Computed values

compound, space group, system, theory, remark, result
InGaTe5, #36, -, HSE06+D3, -, density 5.727 g/cm³; mean distance to the nearest neighbour 2.714 Å; lattice constant a 4.220 Å; lattice constant b 16.57 Å; lattice constant c 13.64 Å; mean distance from Ga to its 4 nearest neighbours 2.665 Å
BaSr2Mg2In2, #166, "(11-20) facet, 10.4 Å film", AM05, doubtful: it includes the strain energy of another functional's geometry, surface energy 0.70 J/m2